| formula | symmetry | functional | rigidity modulus [GPa] | modulus of elasticity in tension [GPa] |
|---|---|---|---|---|
| trigonal Ag2Hg2In | No. 164 | DFT (r2SCAN) | 5 | 14 |
| WSiO5 | C2/c | r2SCAN+rVV10 | 66 | 159 |